Q: What does GFN1-xTB (tight binding) give for a neutral Se antisite on the Pt site (site 1 of 4) in Pt4 S3 Se7 Ti1 (space group P3m1, trigonal) (45 atoms per supercell) (remark: doubtful: the average over energy may be far from the value at the Fermi level itself, and can even change the other way)?
A: The density of states within about 0.4 eV of the Fermi level is 0.505 states/eV per atom.

Task: estimate the DFT (PBEsol) result for Pt2 Te1 (space group P63/mmc, hexagonal).
Answer: density of states within about 0.4 eV of the Fermi level 0.466 states/eV per atom

Q: What does DFT (LDA) give for N-site S in As1 In3 N1 Sb1 (space group Imm2, orthorhombic) (1-in-5 replacement)?
A: The density of states within about 0.4 eV of the Fermi level is 0.176 states/eV per atom.

Q: What does LAK give for Se4 Ti1 Zr1 (space group P2/m, monoclinic) (remark: doubtful: the average over energy may be far from the value at the Fermi level itself, and can even change the other way)?
A: The density of states within about 0.4 eV of the Fermi level is 0.135 states/eV per atom.